Calculated properties

| compound | space group | system | functional | computed band-gap energy (E_g) in the PV cell [eV] |
|---|---|---|---|---|
| ScGeSe3 | R-3 | light: lamp, lifetime: 1, gap: HSE06, bands: semilocal | HSE06, with r2SCAN's spin-orbit correction | 1.81 |